DFT results

formula & symmetry & functional & cell volume per atom [Å³/atom] \\
\hline
Ta6W & C2/m & DFT (PBEsol) & 17.4 \\
LaAuInGa2 & Imm2 & DFT (r2SCAN) & 22.1 \\
PtCu6 & R-3 & PET-OMat-S (machine-learned potential) & 12.5 \\
Y3Ag2Al & P-3m1 & DFT (r2SCAN) & 23.9 \\